{"compound": "rearranged form of bare C54-TiSi2(001), after adsorbing 0.6 H per nm²", "system": "1.57 nm² supercell", "method": "r2SCAN+rVV10", "remark": "from a provisional projection", "mean H-Ti ICOHP (added H bonded to 1 Si and 1 Ti) [eV]": -0.87, "mean H-Ti bond order ICOBI (added H bonded to 1 Si and 1 Ti)": 0.14, "mean H-Si ICOHP (added H bonded to 1 Si and 1 Ti) [eV]": -5.10, "mean H-Si bond order ICOBI (added H bonded to 1 Si and 1 Ti)": 0.69}